compound, symmetry, case, theory, substitution energy [eV]
In6NPAs4, Pm, "Se substituting for As (site 2 of 4), 1 in 8", r2SCAN meta-GGA, -0.37